Bi₂Y₂Se₃Te₃ (space group Cm, No. 8), -3% biaxial strain parallel to (100) | PBE+D3(BJ) (remark: doubtful) | electron band mass: 0.60 m_e
Cs2Pb2Cl3Br3 (space group Pmmm) | DFT-PBE | electron band mass: 0.21 m_e
Ta₂LiKO₆ (space group R32, No. 155) | rSCAN | electron band mass: 0.49 m_e
CuLi₂TeS₃I (space group Cm, No. 8), +2% biaxial strain parallel to (010) | DFT-PBEsol | electron band mass: 0.39 m_e
GaIn₃Se₃S, two-dimensional crystal, biaxially strained in plane by +2.4% | DFT-r2SCAN | electron band mass: 0.19 m_e
Ta₂AlLaO₈ (space group C2, No. 5), -1% biaxial strain parallel to (100) | DFT-r2SCAN | electron band mass: 0.89 m_e
InAlO3 (space group P63/mmc) | r2SCAN+rVV10 | electron band mass: 0.29 m_e
Zn₂MgTe₃ (space group P3m1, No. 156) | PBEsol+D3 | electron band mass: 0.10 m_e
BiAgF₄ (space group R3̄m, No. 166) | r2SCAN+D3(BJ) | electron band mass: 0.76 m_e
ordered Hg₀.₅Zn₀.₅S (space group P6₃mc, No. 186), P = 1.5 GPa | DFT-PBE | electron band mass: 0.07 m_e
HfGePbO₆ (space group P2, No. 3) | DFT-PBEsol | electron band mass: 1.30 m_e
β-cuprous mercuric iodide, +1.2% biaxial strain parallel to (100) | DFT (LDA) | electron band mass: 0.16 m_e
Mg2ZnO3 (space group Immm), +4.5% biaxial strain in the (001) plane, other dimensions held | DFT-PBE | electron band mass: 0.27 m_e
Sn₂CdMgO₆ (space group R3, No. 146), +0.5% biaxial strain parallel to (0001) | DFT-PBEsol | electron band mass: 0.22 m_e
ordered Sn₀.₂₅Si₀.₇₅O₂ (space group P3, No. 143) | TPSS | electron band mass: 0.76 m_e
AlGa₆P₃As₄ (space group R3m, No. 160) | DFT-PBEsol | electron band mass: 0.15 m_e